First-principles data

compound & system & theory & remark & transition level above valence band (0/-1) [eV] & transition level below conduction band (0/-1) [eV] \\
\hline
rhombohedral BaTiO3 & Co_Ba center & r2SCAN with HSE06 band edges & less sure for a partly filled d or f shell; the host's gap is unsure; this method missed its lab check & 3.40 & 0.56 \\